DFT results

BaNaBO3 [#12] by r2SCAN → modulus of elasticity in shear 29.8 GPa, Young's modulus 79 GPa
Hf2K2O5 [#52] by evGW0 → calculated band gap 7.14 eV
CuCs2Sb [#67] by HSEsol → magnetization M 0.00 μ_B/atom
CrMn3RbO8 [#10] by r²SCAN+rVV10 → atomic volume 14.6 Å^3/atom
NiLa3Si3 [#44] by r2SCAN → crystallographic density D_x 5.64 g/cm3, atomisation energy per atom 5.12 eV/atom
GaLiSiO4 [#43] by r2SCAN → magnetization M 0.00 μ_B/atom
cesium germanium trichloride (CsGeCl3) [#36] by HSEsol → calculated band gap 4.70 eV
PbY3 (111) surface [#221] by r2SCAN → γ_surf 0.90 J/m^2
Ti6Mn7H3 [R32] by r2SCAN → formation enthalpy -0.20 eV/atom
Ta3As2Te2 [R3m] by r²SCAN+rVV10 → interlayer sliding barrier 1.61 meV Å⁻², energy barrier for interlayer sliding at the more resistant gap if two exist 1.61 meV Å⁻²
La2SeS2 [#62], gap: HSE06, wavelength: 589, thickness: 500 by an independent-particle absorption spectrum (r²SCAN+D4, shifted to HSE06's gap) → calculated blueshift of the optical absorption onset from the electronic band gap 0.84 eV, variation of the optical absorption onset with polarisation 0.39 eV, α(589 nm) 0.68 per μm, maximum theoretical power conversion efficiency (PCE) of a solar absorber layer 500 nm thick 12.5 %, refractive index n (λ = 589 nm) 2.92, refractive-index anisotropy at 589 nm 0.056
PtLu [#225] by r2SCAN → atomic volume 22.1 Å^3/atom